Computed values

CoCp2 adsorbed on bare GaN(10-10), molecularly adsorbed at 1.01 per nm²
functional: r2SCAN+rVV10
remark: partly dissociated, with a bond stretched by over 18%
largest Δd(C-H) on adsorption: 0.020 Å